First-principles data

rev-vdW-DF2 predicts that an ordered monolayer of the thiol C11H24S (R-SH → RS* + H*, R = undecyl, H* on a surface anion) on pristine (10-10) face of AlN (3.24 molecules per nm², 1 per cell) (remark: this kind of calculation missed its lab check) has a monolayer thickness (top atom of the uncoated surface to top atom of the molecules, excluding H) of 10.9 angstrom.
rev-vdW-DF2 gives an ordered monolayer of the carboxylic acid C12H25NO2 (R-COOH → RCOO* + ½ H2, R = 11-aminoundecyl) on pristine (110) face of RuAl (5.32 molecules per nm², 2 per cell) (remark: this kind of calculation missed its lab check; r2SCAN+rVV10's magnetism here may be an artefact) a monolayer thickness (top atom of the uncoated surface to top atom of the molecules, excluding H) of 16.5 angstrom.
rev-vdW-DF2 gives an ordered monolayer of the thiol C6HF5S (R-SH → RS* + ½ H2, R = pentafluorophenyl) on pristine Al(111) (2.9 molecules per nm², 1 per cell) (remark: this kind of calculation missed its lab check) a monolayer thickness (top atom of the uncoated surface to top atom of the molecules, excluding H) of 6.2 angstrom.
rev-vdW-DF2 predicts that an ordered monolayer of the amine C10H6F17N (R-NH2 → RNH2*, R = 1H,1H,2H,2H-perfluorodecyl) on bare TiN(100) (3.74 molecules per nm², 2 per cell) (remark: this kind of calculation missed its lab check) has a monolayer thickness (top atom of the uncoated surface to top atom of the molecules, excluding H) of 15.1 angstrom.
rev-vdW-DF2 predicts that an ordered monolayer of the thiol C12H26S (R-SH → RS* + H*, R = dodecyl, H* on a surface anion) on bare α-Al2O3(1-102) (2.74 molecules per nm², 2 per cell) (remark: this kind of calculation missed its lab check) has a monolayer thickness (top atom of the uncoated surface to top atom of the molecules, excluding H) of 9.7 angstrom.
rev-vdW-DF2 gives an ordered monolayer of the phosphonic acid C18H39O3P (R-PO(OH)2 → RPO3* + H2, R = octadecyl) on pristine Pt(111) (3.75 molecules per nm², 1 per cell) (remark: this kind of calculation missed its lab check) a monolayer thickness (top atom of the uncoated surface to top atom of the molecules, excluding H) of 18.6 angstrom.
rev-vdW-DF2 predicts that an ordered monolayer of the sulfonic acid C18H38O3S (R-SO3H → RSO3* + H*, R = octadecyl, H* on a surface anion) on bare monoclinic ZrO2(001) (3.73 molecules per nm², 1 per cell) (remark: this kind of calculation missed its lab check) has a monolayer thickness (top atom of the uncoated surface to top atom of the molecules, excluding H) of 17.0 angstrom.
rev-vdW-DF2 predicts that an ordered monolayer of the silanetriol C10H7F17O3Si (O-H* + R-Si(OH)3 → O-Si(OH)2R* + H2O, R = 1H,1H,2H,2H-perfluorodecyl) on Si(111), with one OH on each top Si atom (3.13 molecules per nm², 2 per cell) (remark: this kind of calculation missed its lab check; the silanes aren't cross-linked) has a monolayer thickness (top atom of the uncoated surface to top atom of the molecules, excluding H) of 13.1 angstrom.
rev-vdW-DF2 predicts that an ordered monolayer of the phosphonic acid C18H39O3P (R-PO(OH)2 → RPO3H* + ½ H2, R = octadecyl) on pristine Ti(0001) (3.85 molecules per nm², 2 per cell) (remark: this kind of calculation missed its lab check; r2SCAN+rVV10's magnetism here may be an artefact; a packing that reacted further is lower, so the layer may not last; without spin, though the layer may be magnetic) has a monolayer thickness (top atom of the uncoated surface to top atom of the molecules, excluding H) of 18.0 angstrom.
rev-vdW-DF2 predicts that an ordered monolayer of the carboxylic acid C12H25NO2 (R-COOH → RCOO* + H*, R = 11-aminoundecyl, H* on a surface anion) on bare GaN(10-10) (2.43 molecules per nm², 2 per cell) (remark: this kind of calculation missed its lab check) has a monolayer thickness (top atom of the uncoated surface to top atom of the molecules, excluding H) of 8.5 angstrom.
rev-vdW-DF2 gives an ordered monolayer of the amine C18H39N (R-NH2 → RNH2*, R = octadecyl) on pristine (110) face of NiAl (3.46 molecules per nm², 2 per cell) (remark: this kind of calculation missed its lab check) a monolayer thickness (top atom of the uncoated surface to top atom of the molecules, excluding H) of 16.1 angstrom.